Q: What does DFT-r2SCAN give for ordered Cd$_{0.2}$Zn$_{0.8}$O in Pmn2$_1$, orthorhombic?
A: The formation energy is -1.5 eV/atom.

Q: What does DFT-r2SCAN give for Ga$_3$Ge$_2$Mn$_5$ in Cmcm, orthorhombic?
A: The formation energy is -0.1 eV/atom.